DFT results

Cmcm ScSi (111) on F-43m SiC (110) by r²SCAN+rVV10 with HSE06 band edges (remark: this method failed a lab check: a barrier's change between two metals on one substrate) -> n-type Schottky barrier 0.69 eV, p-type Schottky barrier 1.54 eV
monolayer ZrS3 supported on TaC (100) by r²SCAN+rVV10 -> ideal work of separation (unrelaxed) 0.791 J m-2, interlayer spacing at the contact 2.952 Å, contact work function 3.668 eV, vacuum level shift on adding the 2D layer 1.001 eV
Fm-3m GeTe(111) on R-3m BaTiF6(11-20) by r²SCAN+rVV10 -> work of separation 0.21 J m-2, closest atomic contact across the interface 2.67 Å, interface dipole potential step ΔV -0.06 eV
As_Si at the TiSi(010)/Si(110) interface, impurity sheet density 0.8×10¹⁴ cm⁻² by r2SCAN (remark: an idealized interface; this method failed its lab check) -> n-SBH shift relative to the undoped interface 0.03 eV
Pnma GdAlO3 (100)/Pm-3m BaSnO3 (110) interface by r²SCAN+rVV10 with HSE06 band edges (remark: 4f levels left out) -> valence band offset ΔEv (positive if lower in the substrate) 0.56 eV, conduction band offset ΔEc (positive if lower in the substrate) 4.81 eV
interface between a-Mg0.7Al0.3O1.15 and GaSb by dielectric-dependent PBE0 (remark: a learned potential made the glass; this method failed its lab check) -> calculated insulator bandgap Eg 6.147 eV
AlN (0001) covered by ScAs by r²SCAN with HSE06 band edges (remark: this method failed its lab check) -> n-type Schottky barrier 1.91 eV, p-type Schottky barrier 3.69 eV
Pm-3n Nb3Te (100) on Pnma Sb2Se3 (100) by r²SCAN+rVV10 with HSE06 band edges (remark: this method failed a lab check: a barrier's change between two metals on one substrate) -> n-type Schottky barrier 0.34 eV, p-type Schottky barrier 1.00 eV
N-terminated diamond (111) covered by α-FeSi2 by r2SCAN -> interface energy 5.59 J m-2
P-3m1 HfSe2 (0001)/P21/m PbTi3O7 (001) interface by r²SCAN+rVV10 with HSE06 band edges -> valence band offset ΔEv (positive if lower in the substrate) 0.44 eV, conduction band offset ΔEc (positive if lower in the substrate) -1.85 eV
Cmcm CrB (010) on F-43m GaAs (100) by r²SCAN+rVV10 with HSE06 band edges (remark: this method failed a lab check: a barrier's change between two metals on one substrate) -> n-type Schottky barrier 1.03 eV, p-type Schottky barrier 0.27 eV
P213 RhSi (111) deposited on Fm-3m Co2MnSi (111) by r²SCAN+rVV10 -> work of separation 5.23 J m-2, closest atomic contact across the interface 2.36 Å, work function of the film minus that of the substrate 0.68 eV